* tetragonal WO₃ (space group #130), Cd_W, 1 in 8: EV93 net spin moment of the cell 0.007 μB, largest spin moment on one atom 0.001 μB
* VTi₂Zr₂N₅ (space group #107), v_N× (next to 2 Ti and 4 Zr), 50-atom cell: r2SCAN density of states within about 0.4 eV of the Fermi level 0.439 states/eV per atom
* IrMnLiO₆ (space group #149), (112̄0) face, 10.0 Å film: PBEsol (remark: doubtful) work function 6.33 eV
* Co₂CaSb₂ (space group #139): HSE06 theoretical band gap 0.00 eV